- hexagonal SiC in #186, Cl replacing C at an edge-type threading dislocation with an a-type Burgers vector, 4H crystal, dislocation running along [0001], b = 1/3⟨11-20⟩, plane of glide (1-100), energetically preferred core of those found, line coverage of one defect per 10.1 Å: r²SCAN (remark: this method missed its lab check in Si; may not be converged with the cell's size; a better reconstructed core would probably bind less) segregation energy from the bulk (charge state +3) to the dislocation core (charge state +1), Fermi level at mid-gap, sign chosen so that positive means attraction 6.16 eV, E_b to the dislocation (q = +2, E_b > 0 attractive) 5.58 eV, E_b to the dislocation (q = +1, E_b > 0 attractive) 6.76 eV
- amorphous In-Ga oxide (In:Ga = 3:1), O atom (bonded to 3 In and 1 Ga; 3.79 Å from the defect) at an O vacancy with one H 2.3 Å away (charge -1; as H on metal; the missing O was bonded to 3 In; the metals nearest to the vacant site are In at 1.3 Å, In at 2.0 Å, In at 2.5 Å, In at 3.7 Å and In at 3.8 Å): LAK on r2SCAN geometries (remark: such values missed their lab check; a learned potential made the glass; the structure isn't a minimum in HSE06; it may ionize in a larger cell; metals trap two of the electrons, and in HSE06 such forms are almost never as stable as charge +1) NQCC C_Q for ¹⁷O 2.48 MHz
- saturated AlN(10-10) with one Al–NH2 bond per topmost Al and one N–H bond per topmost N, band of the Al-N stretch of NH2 bonded to Al (one mode per cell), supercell cross-section 0.9 nm²: PBEsol harmonic wavenumber 747 1/cm
- cubic RuSi in #221, Sc at the Si position (Sc_Si): optB86b-vdW on r2SCAN geometries (remark: not checked against measurements) heat of solution of scandium (references: bulk Sc and bulk Si) -1.02 eV